- HfCoNi (space group Imma), 1 + 1 superlattice: DFT-r2SCAN density of states N(E) averaged over approximately E_F ± 0.4 eV 0.874 states/eV per atom, spin polarisation in the vicinity of the Fermi level -34.59 %, maximum local spin moment 1.200 μB
- BiSbSe3, sheet: PET-OMat-S+D3(BJ) (machine-learned potential) E_form -0.27 eV atom⁻¹